Calculated properties

[r2SCAN] Na2TlMnI6 (R3): magnetic Curie temperature = 180 K, mean-field estimate of the ordering temperature = 212 K, θ_CW = 212 K, width of the magnon spectrum = 33 meV
[r2SCAN] Fe2TiAl (P4/mmm): magnetic Curie temperature = 599 K, mean-field estimate of the ordering temperature = 790 K, θ_CW = 790 K, width of the magnon spectrum = 651 meV, quadratic spin-wave dispersion coefficient = 761 meV Å², magnetic exchange stiffness (A_ex) = 16 pJ/m [experiment: Fe2TiAl (Fm-3m): Curie temperature 123 K]
[r²SCAN+U] Eu1 Hf1 O7 Si2 (C2, no. 5): magnetic Curie temperature = 0.48 K, mean-field estimate of the ordering temperature = 0.61 K, θ_CW = 0.61 K, width of the magnon spectrum = 0.064 meV, quadratic spin-wave dispersion coefficient = 0.25 meV Å², magnetic exchange stiffness (A_ex) = 0.01 pJ/m
[r2SCAN] Hf3Fe4P4 (Immm): magnetic Curie temperature = 285 K, mean-field estimate of the ordering temperature = 670 K, θ_CW = 670 K, width of the magnon spectrum = 304 meV
[r2SCAN] Bi2 Pt1 Ti4 (I4/mcm, no. 140): magnetic Curie temperature = 233 K, mean-field estimate of the ordering temperature = 402 K, θ_CW = 402 K, quadratic spin-wave dispersion coefficient = 153 meV Å², magnetic exchange stiffness (A_ex) = 1.7 pJ/m
[r2SCAN] Ag5 Cl8 Cu1 (I4̄, no. 82): magnetic Curie temperature = 21 K, mean-field estimate of the ordering temperature = 25 K, θ_CW = 25 K, width of the magnon spectrum = 12 meV
[r2SCAN] Co1 Cr2 Mn1 O6 (R3, no. 146): magnetic Curie temperature = 234 K, mean-field estimate of the ordering temperature = 320 K, θ_CW = -203 K, width of the magnon spectrum = 78 meV, quadratic spin-wave dispersion coefficient = 154 meV Å², magnetic exchange stiffness (A_ex) = 3.8 pJ/m
[r2SCAN] Y5Ga2 (C2/c): magnetic Curie temperature = 206 K, mean-field estimate of the ordering temperature = 319 K, θ_CW = 313 K
[r2SCAN] Ru1 Te6 Ti3 (R3̄, no. 148): magnetic Curie temperature = 151 K
[r2SCAN] Cd3 F12 K4 Na1 (Im3̄m, no. 229): magnetic Curie temperature = 68 K, θ_CW = 123 K, width of the magnon spectrum = 1170 meV
[r²SCAN+U] Eu1 O6 Ra2 Te1 (Fm3̄m, no. 225): magnetic Curie temperature = 6.3 K, mean-field estimate of the ordering temperature = 8.0 K, θ_CW = 8.0 K, width of the magnon spectrum = 0.83 meV, quadratic spin-wave dispersion coefficient = 3.5 meV Å², magnetic exchange stiffness (A_ex) = 0.06 pJ/m
[r2SCAN] V4GaGeN2 (P-6m2): magnetic Curie temperature = 165 K, θ_CW = -672 K